Simulation summary

a-InGaZnO4 (cooling rate 270 K/ps), Zn atom (bonded to 3 O; to 4 O without the defect; 2.00 Å from the defect) at an O vacancy (charge 0; the missing O was bonded to 2 In, 1 Ga and 1 Zn; nearest metals Ga at 1.6 Å, In at 1.9 Å, Zn at 2.0 Å, In at 2.3 Å and In at 3.6 Å) by r2SCAN (remark: not checked against measurements; a learned potential made the glass; with the core hole its sign may differ) => Zn 1s binding energy shift in the initial-state approximation, relative to the Zn mean in the pristine film 0.82 eV, Zn 1s BE shift (initial state only, same atom, defective minus pristine) 0.77 eV
amorphous In-Ga-Zn oxide (In:Ga:Zn = 2:1:2), Zn atom (bonded to 4 O; 2.72 Å from the defect) at interstitial H (charge -1; as a hydroxyl; nearest metals Zn at 2.4 Å, In at 2.5 Å, Zn at 2.7 Å, Zn at 2.7 Å and In at 2.9 Å) by r2SCAN (remark: not checked against measurements; a learned potential made the glass; metals trap two of the electrons, and in HSE06 such forms are almost never as stable as charge +1; includes a lasting rearrangement of the glass; without the cell's charged background, about 0.2 eV higher per unit of positive charge; with the core hole its sign may differ) => Zn 1s binding energy shift in the initial-state approximation, relative to the Zn mean in the pristine film -0.02 eV, Zn 1s BE shift (initial state only, same atom, defective minus pristine) 0.18 eV
amorphous oxide with a metal composition of In:Ga:Zn = 1:1:2, Zn atom (bonded to 4 O; 3.35 Å from the defect) at interstitial H (charge +1; as a hydroxyl; nearest metals Zn at 2.5 Å, Zn at 2.6 Å, In at 2.8 Å, Zn at 2.8 Å and Zn at 2.9 Å) by r2SCAN (remark: not checked against measurements; a learned potential made the glass; without the cell's charged background, about 0.2 eV higher per unit of positive charge; with the core hole its sign may differ) => Zn 1s binding energy shift in the initial-state approximation, relative to the Zn mean in the pristine film 0.06 eV, Zn 1s BE shift (initial state only, same atom, defective minus pristine) -0.03 eV
amorphous In-Zn oxide (In:Zn = 1:5), Zn atom (bonded to 4 O; 3.97 Å from the defect) at interstitial H (charge -1; as a hydroxyl; nearest metals Zn at 2.4 Å, Zn at 2.5 Å, Zn at 2.5 Å, Zn at 2.5 Å and Zn at 2.6 Å) by r2SCAN (remark: not checked against measurements; a learned potential made the glass; it may ionize in a larger cell; metals trap two of the electrons, and in HSE06 such forms are almost never as stable as charge +1; without the cell's charged background, about 0.2 eV higher per unit of positive charge; with the core hole its sign may differ) => Zn 1s binding energy shift in the initial-state approximation, relative to the Zn mean in the pristine film 0.21 eV, Zn 1s BE shift (initial state only, same atom, defective minus pristine) -0.01 eV
amorphous oxide with a metal composition of In:Ga:Zn = 4:2:3, Zn atom (bonded to 4 O; 3.23 Å from the defect) at an O vacancy holding one H (charge +1; as H on metal; the missing O was bonded to 2 In and 2 Ga; nearest metals Ga at 1.8 Å, Ga at 2.1 Å, In at 2.5 Å, In at 2.5 Å and Zn at 3.2 Å) by r2SCAN (remark: not checked against measurements; a learned potential made the glass; without the cell's charged background, about 0.2 eV higher per unit of positive charge; with the core hole its sign may differ) => Zn 1s binding energy shift in the initial-state approximation, relative to the Zn mean in the pristine film 0.31 eV, Zn 1s BE shift (initial state only, same atom, defective minus pristine) 0.36 eV
amorphous In-Ga-Zn oxide (In:Ga:Zn = 4:1:1), Zn atom (neighbours O at 1.94, 1.97, 1.99, 2.18 and 2.34 Å; nearest metal In at 3.12 Å), defect-free, quenched sample 4 by r2SCAN (remark: not checked against measurements; a learned potential made the glass) => Zn 1s binding energy shift in the initial-state approximation, relative to the Zn mean in the pristine film -0.24 eV
amorphous oxide with a metal composition of In:Ga:Zn = 5:1:3, Zn atom (bonded to 4 O; to 5 O without the defect; 3.71 Å from the defect) at interstitial H (charge -1; as H on metal; nearest metals In at 1.8 Å, Zn at 1.9 Å, In at 2.3 Å, Ga at 2.5 Å and Zn at 3.4 Å) by r2SCAN (remark: not checked against measurements; a learned potential made the glass; usually not the lowest form at this charge; without the cell's charged background, about 0.2 eV higher per unit of positive charge; with the core hole its sign may differ) => Zn 1s binding energy shift in the initial-state approximation, relative to the Zn mean in the pristine film -0.10 eV, Zn 1s BE shift (initial state only, same atom, defective minus pristine) 0.17 eV
amorphous In-Zn oxide (In:Zn = 1:3), Zn atom (bonded to 5 O; 3.90 Å from the defect) at an O vacancy (charge 0; the missing O was bonded to 1 In and 3 Zn; nearest metals Zn at 1.6 Å, Zn at 1.8 Å, In at 1.9 Å, Zn at 3.1 Å and Zn at 3.2 Å) by r2SCAN (remark: not checked against measurements; a learned potential made the glass; it may ionize in a larger cell; with the core hole its sign may differ) => Zn 1s binding energy shift in the initial-state approximation, relative to the Zn mean in the pristine film 0.01 eV, Zn 1s BE shift (initial state only, same atom, defective minus pristine) -0.07 eV
amorphous oxide with a metal composition of In:Ga:Zn = 1:1:4, Zn atom (bonded to 4 O; 3.03 Å from the defect) (the lower in shift of 2 such) at interstitial H (charge -1; as H on metal; nearest metals Ga at 1.6 Å, Zn at 2.6 Å, Zn at 2.9 Å, Zn at 3.0 Å and Zn at 3.0 Å) by r2SCAN (remark: not checked against measurements; a learned potential made the glass; usually not the lowest form at this charge; without the cell's charged background, about 0.2 eV higher per unit of positive charge; with the core hole its sign may differ) => Zn 1s binding energy shift in the initial-state approximation, relative to the Zn mean in the pristine film -0.06 eV, Zn 1s BE shift (initial state only, same atom, defective minus pristine) 0.09 eV
amorphous ternary oxide containing gallium and zinc in a mole ratio of 1 to 1, Zn atom (bonded to 4 O; 2.67 Å from the defect) at interstitial H (charge -1; as a hydroxyl; nearest metals Ga at 2.2 Å, Ga at 2.4 Å, Zn at 2.4 Å, Zn at 2.6 Å and Zn at 2.7 Å) by r2SCAN (remark: not checked against measurements; a learned potential made the glass; metals trap two of the electrons, and in HSE06 such forms are almost never as stable as charge +1; includes a lasting rearrangement of the glass; without the cell's charged background, about 0.2 eV higher per unit of positive charge; with the core hole its sign may differ) => Zn 1s binding energy shift in the initial-state approximation, relative to the Zn mean in the pristine film -0.08 eV, Zn 1s BE shift (initial state only, same atom, defective minus pristine) -0.38 eV
amorphous ternary oxide containing gallium and zinc in a mole ratio of 1 to 5, Zn atom (bonded to 4 O; 3.53 Å from the defect) at interstitial H (charge -1; as H on metal; nearest metals Zn at 1.6 Å, Zn at 2.7 Å, Zn at 2.8 Å, Zn at 3.0 Å and Zn at 3.2 Å) by r2SCAN (remark: not checked against measurements; a learned potential made the glass; usually not the lowest form at this charge; includes a lasting rearrangement of the glass; without the cell's charged background, about 0.2 eV higher per unit of positive charge; with the core hole its sign may differ) => Zn 1s binding energy shift in the initial-state approximation, relative to the Zn mean in the pristine film -0.12 eV, Zn 1s BE shift (initial state only, same atom, defective minus pristine) -0.04 eV